DFT results

PBE0-D3(BJ) run on gaseous RuH2(PF3)4 finished: total dipole moment = 0.02 D, HOMO level = -8.67 eV, computed HOMO-LUMO energy gap = 7.94 eV, zero-point energy (ZPE) = 154.5 kJ/mol, S⦵(298 K) = 643 J/(mol K), wavenumber of the strongest IR-active mode in the harmonic approximation = 918 cm⁻¹
PBE0-D3(BJ) run on gaseous Al(hmds)3, hmds: bis(trimethylsilyl)amido finished: total dipole moment = 0.00 D, HOMO level = -6.86 eV, computed HOMO-LUMO energy gap = 6.51 eV, zero-point energy (ZPE) = 1814.7 kJ/mol, S⦵(298 K) = 1085 J/(mol K), wavenumber of the strongest IR-active mode in the harmonic approximation = 936 cm⁻¹
ωB97X-D3(BJ) run on gaseous Ir(EtCp)(chd), chd: 1,3-cyclohexadiene finished: magnitude of the dipole moment = 1.07 D
scalar-relativistic r²SCAN run on isolated B⁰–Y⁰ atom pair, lowest state found, positive when the dipole vector (− to +) points toward Y finished: dipole moment at R = 0.125 Å = 0.36 D, dipole moment at R = 0.15 Å = 0.28 D, dipole moment at R = 0.2 Å = 0.26 D, dipole moment at R = 0.25 Å = 0.34 D, dipole moment at R = 0.3 Å = 0.06 D, dipole moment at R = 0.35 Å = -0.24 D
ωB97X-D3(BJ) run on gaseous Ti(SiH2Cl)(CH3)Cl2 finished: magnitude of the dipole moment = 3.23 D
scalar-relativistic r²SCAN run on isolated Al⁰–Nb⁰ atom pair, lowest state found, positive when the dipole vector (− to +) points toward Nb finished: dipole moment at R = 0.5 Å = 3.05 D, dipole moment at R = 0.6 Å = 4.80 D, dipole moment at R = 0.7 Å = 5.10 D, dipole moment at R = 0.8 Å = 3.99 D, dipole moment at R = 0.9 Å = 2.57 D, dipole moment at R = 1 Å = 2.13 D
ωB97M-V without VV10//ωB97X-D3(BJ) run on gaseous RuMe(CO)2, name: dicarbonyl(methyl)ruthenium finished: permanent electric dipole moment = 2.04 D
scalar-relativistic r²SCAN run on isolated K⁰–Tc⁰ atom pair, lowest state found, positive when the dipole vector (− to +) points toward Tc finished: dipole moment at R = 0.25 Å = 1.13 D, dipole moment at R = 0.3 Å = 0.18 D, dipole moment at R = 0.35 Å = -2.31 D, dipole moment at R = 0.4 Å = -1.91 D, dipole moment at R = 0.45 Å = 0.95 D, dipole moment at R = 0.5 Å = 1.15 D
rev-vdW-DF2 run on gaseous AlC4H13N2, the monomer of Al2(C2H7N2)2(Me)4 (C2H7N2 has SMILES CN(C)[NH-]), from the crystal with space group P-1, 1 formula unit per primitive cell, hypothetical packing copied from the Ga analogue finished: dipole moment magnitude = 2.79 D, lowest harmonic frequency = 29 cm⁻¹
ωB97M-V without VV10//ωB97X-D3(BJ) run on gaseous NEtMe2, name: ethyldimethylamine finished: permanent electric dipole moment = 0.55 D, mean static electronic polarisability = 9.51 Å^3
PBE0-D3(BJ) run on gaseous Si(NH2)(OMe)3 finished: total dipole moment = 1.12 D, HOMO level = -7.48 eV, computed HOMO-LUMO energy gap = 7.23 eV, zero-point energy (ZPE) = 407.3 kJ/mol, S⦵(298 K) = 459 J/(mol K), wavenumber of the strongest IR-active mode in the harmonic approximation = 1151 cm⁻¹
ωB97M-V without VV10//ωB97X-D3(BJ) run on gaseous P(SiH3)2, name: bis(silyl)phosphorus finished: permanent electric dipole moment = 0.40 D